| Crystal | Symmetry | Functional | States at the Fermi level [per eV per atom] |
|---|---|---|---|
| Mg2Pd3Si | No. 166 | r2SCAN meta-GGA | 0.18 |
| SrZn3Ge2 | No. 12 | r2SCAN meta-GGA | 0.18 |